Calculations on NbWS3Se in #12 ((100) plane strained biaxially by -0.75%) with optB88-vdW yield a calculated bandgap energy of 0.0 eV.